Computed values

Na4HF3 (Pm-3m, cubic)
functional: r²SCAN
static dielectric constant ε_0: 5.4

Hg6SSe5 (P3m1, trigonal)
functional: GGA-PBEsol
bulk modulus B: 52 GPa